When Fe at the La position in A-type lanthana (charge +1, spin 3, about Cs symmetry, nucleus: La with 7 O at 2.32 to 2.73 Å, 3.38 Å from the atom with the most spin, mean of 2 alike) is calculated with DD-PBE0 on HSE06 geometries (remark: hardly checked against measurements for such a metal; the isotropic part lacks core polarization), the isotropic HFCC for lanthanum-139 is 4.47 MHz and the axial component T of the ¹³⁹La A-tensor (A∥ = a_iso + 2T) is 0.66 MHz.